Computed values

β-Si3N4(0001) with 6.0 NH2 and 6.0 NH per nm², N atom (in AlClH2N; bonded to 2 H and Al; accepting an H bond from N, donating an H bond to N) of the adsorbed product of the step N-AlMeCl* + NH3 → N-AlCl(NH2)* + CH4 (earlier: AlMe2Cl monomer binds at N-H and loses Me as CH4), coverage 0.67 per nm² by r2SCAN+rVV10 (remark: the product may have lower forms) → internuclear distance of the nitrogen-hydrogen bond 1.01 Å, internuclear distance of the nitrogen-aluminum bond 1.82 Å, H-to-acceptor distance in the hydrogen bond received from nitrogen 1.93 Å, H···N distance of the donated hydrogen bond 2.05 Å, Δz above the uppermost heavy atom of the adsorbate-free surface 0.7 Å